Crystal, Space group, Case, Method, Mean radial displacement of the defect's first coordination shell (positive outward) [Å], Maximum host-atom displacement [Å]
MnCo2Ge, "P4/mmm, #123", "point defect Ge_Co⁰, supercell size: 32 atoms", r²SCAN, 0.036, 0.166
AuAlS2, P42/m, "neutral Al vacancy, 32-atom cell", r²SCAN, 0.070, 0.238
Pb5SnS2Te4, "Pm, #6", "point defect S_Te⁰ (site 1 of 4), supercell size: 24 atoms", r²SCAN, -0.134, 0.253
Al6P2As3Sb, "Pmm2, #25", "point defect Va_P⁰ (site 2 of 2), supercell size: 24 atoms", r²SCAN, -0.092, 0.737
TiTa3Nb2C3, "P3m1, #156", "point defect Va_C⁰ (site 3 of 3), supercell size: 36 atoms", r²SCAN, 0.026, 0.043
Nb8CN3, "P-3m1, #164", "point defect Va_C⁰, supercell size: 48 atoms", r²SCAN, 0.030, 0.030
HfRhP, "P31m, #157", "point defect Va_P⁰ (next to 6 Hf and 3 Rh), supercell size: 27 atoms", r²SCAN, -0.028, 0.160
La3Al4Si6, P-3m1, "neutral La vacancy (12-fold site), 52-atom cell", r²SCAN, -0.034, 0.117
In7P5Sb2, "R3m, #160", "point defect Va_In⁰ (site 2 of 7), supercell size: 42 atoms", r²SCAN, -0.082, 0.276
Ca2Ni4CuGe3, P-4m2, "neutral Ni-on-Ge antisite (4-fold site), 30-atom cell", r²SCAN, 0.007, 0.159
FePtPdCu, I-4m2, "neutral Cu-on-Fe antisite, 32-atom cell", r²SCAN, -0.003, 0.017
Cd5HgTe6, R3, "neutral Cd vacancy (site 2 of 3), 24-atom cell", r²SCAN, -0.190, 0.228
Ta2Pd9Ga, P4/mmm, "neutral Pd vacancy (site 3 of 4), 24-atom cell", r²SCAN, -0.037, 0.067
ScHfPt6, "P4/mmm, #123", "point defect Va_Hf⁰, supercell size: 32 atoms", GGA-PBEsol, -0.028, 0.032
MgYAgCu, "F-43m, #216", "point defect Va_Ag⁰, supercell size: 32 atoms", r²SCAN, -0.058, 0.229
CdHg4Se3Te2, "Cm, #8", "point defect Te_Se⁰ (site 2 of 3), supercell size: 30 atoms", r²SCAN, 0.121, 0.133